DFT results

La2ZnSi (space group Fm-3m) by BLYP => frequency of the lowest Γ-point optical mode (negative values denote imaginary frequencies) 114.5 cm^-1